First-principles data

The reaction Mo(PhEt)2 → C16H19Mo* + H* (by C-H scission, on the surface's metal atoms; Mo(PhEt)2 = bis(ethylbenzene)molybdenum) at a full inhibitor layer of aniline (bound by aniline → C6H6N* + ½ H2; 4.5 per nm²), less one molecule per cell, on TiN (100), bare (1.78 nm² cell, gas at 10 Pa) was studied in transition-state theory on r2SCAN+rVV10 (remark: not checked against measurements; a structure isn't fully relaxed; other bonds change too; with estimated vibrations), where its base-10 logarithm of the reactive sticking coefficient, 250 °C equals -14.0.

The reaction OH* + OctPO3H2 → C8H18O3P* + H2O (OctPO3H2 = octylphosphonic acid) on amorphous Al₂O₃ surface bearing 7.2 OH groups per nm² (2.22 nm² cell, gas at 10 Pa) was studied in transition-state theory on r2SCAN+rVV10 (remark: this method missed its lab check on sticking probabilities; no saddle was found; one patch of a glass that a learned potential made; the path is probably at a poor site; the slab has a lower form; with estimated vibrations), where its base-10 logarithm of the reactive sticking coefficient, 250 °C equals 0.0.

Within transition-state theory on rev-vdW-DF2//r2SCAN+rVV10, the reaction O-H* + MoCl5 → O-MoCl4* + HCl on amorphous HfO₂ surface bearing 6.7 OH groups per nm² (1.19 nm² cell, gas at 10 Pa) (remark: this method missed its lab check on sticking probabilities; one patch of a glass that a learned potential made; the saddle may be that of another motion; with estimated vibrations) is found to have a base-10 logarithm of the reactive sticking coefficient, 250 °C of 0.0.

The reaction Mo(CO)6 → Mo(CO)5* + CO* at a full inhibitor layer of 1-hexyne (bound by BuCCH → C6H9* + ½ H2; 5.4 per nm²), less one molecule per cell, on bare W(110) (1.48 nm² cell, gas at 10 Pa) was studied in transition-state theory on optB88-vdW//r2SCAN+rVV10 (remark: not checked against measurements; a structure isn't fully relaxed; an upper limit; from a constrained structure, not a true saddle; other bonds change too; the top may be a constrained point on the way into the layer; the true top may be higher; with estimated vibrations), where its base-10 logarithm of the reactive sticking coefficient, 250 °C equals -23.8.

The reaction HexSH → C6H13S* + H* (by S-H scission; HexSH = hexanethiol) on bare Mo(110) (1.12 nm² cell, gas at 10 Pa) was studied in transition-state theory on r2SCAN+rVV10 (remark: this method missed its lab check on sticking probabilities; an upper limit; no saddle was found), where its base-10 logarithm of the reactive sticking coefficient, 250 °C equals 0.0.

The reaction O-H* + Hf(NMe2)4 → O-Hf(NMe2)3* + HNMe2 (Hf(NMe2)4 = tetrakis(dimethylamido)hafnium) at a full inhibitor layer of tris(dimethylamino)(methyl)silane (bound by SiMe(NMe2)3 + H* → SiC5H15N2* + C2H7N; 1.4 per nm²), less one molecule per cell, on amorphous SiO₂ surface bearing 4.1 OH groups per nm² (1.45 nm² cell, gas at 10 Pa) was studied in transition-state theory on ωB97M-V//r2SCAN+rVV10 (remark: not checked against measurements; an upper limit; one patch of a glass that a learned potential made; the slab has a lower form; with estimated vibrations), where its base-10 logarithm of the reactive sticking coefficient, 250 °C equals 0.0.

the metathesis reaction TiI₄ + SiCl₄ → TiClI₃ + SiCl₃I in the gas phase was studied in transition-state theory with Eckart tunneling on ωB97M-V//ωB97X-D3(BJ) (remark: not checked against measurements), where its log10 P_rxn (per collision, T = 100 °C, high-pressure limit) equals -23.0, its log10 P_rxn (per collision, T = 200 °C, high-pressure limit) equals -19.2, its log10 P_rxn (per collision, T = 300 °C, high-pressure limit) equals -16.7 and its log10 P_rxn (per collision, T = 400 °C, high-pressure limit) equals -15.0.

The reaction OH* + aniline → NHPh* + H2O on hydroxylated m-ZrO₂(1̄11) with 4.5 × 10¹⁴ bridging OH/cm² (1.33 nm² cell, gas at 10 Pa) was studied in transition-state theory on optB88-vdW//r2SCAN+rVV10 (remark: r2SCAN+rVV10 missed its lab check on sticking probabilities), where its base-10 logarithm of the reactive sticking coefficient, 250 °C equals -1.2.

The reaction RuO4 → RuO3* + O* at a full inhibitor layer of N,N-dimethylaniline (bound by PhNMe2 → C8H10N* + ½ H2; 1.9 per nm²) on clean Ru(0001) surface (1.57 nm² cell, gas at 10 Pa) was studied in transition-state theory on rev-vdW-DF2//r2SCAN+rVV10 (remark: not checked against measurements; from a constrained structure, not a true saddle; other bonds change too; the inhibitors move aside, over an unknown barrier; with estimated vibrations), where its base-10 logarithm of the reactive sticking coefficient, 250 °C equals 0.0.

The reaction N-H* + Hf(OtBu)4 → N-Hf(OtBu)3* + tBuOH (Hf(OtBu)4 = tetrakis(tert-butoxo)hafnium) at a full inhibitor layer of acetic acid (bound by AcOH + NH2* → C2H3O2* + NH3; 4.3 per nm²) on amorphous Si3N4 with 4.3 NH2 and 4.3 NH per nm² (1.16 nm² cell, gas at 10 Pa) was studied in transition-state theory on optB88-vdW//r2SCAN+rVV10 (remark: not checked against measurements; from a constrained structure, not a true saddle; its edge-sharing tetrahedra may be unusually reactive; one patch of a glass that a learned potential made; the slab has a lower form; with estimated vibrations), where its base-10 logarithm of the reactive sticking coefficient, 250 °C equals -23.1.

Within transition-state theory with Eckart tunneling on ωB97M-V//ωB97X-D3(BJ), the gas-phase oxidative addition W(CO)5 + H2O → WH(OH)(CO)5 (remark: this method missed its lab check on rates; may be far slower at low pressure) is found to have a log10 P_rxn (per collision, T = 100 °C, high-pressure limit) of -14.2, a log10 P_rxn (per collision, T = 200 °C, high-pressure limit) of -12.0, a log10 P_rxn (per collision, T = 300 °C, high-pressure limit) of -10.5 and a log10 P_rxn (per collision, T = 400 °C, high-pressure limit) of -9.4.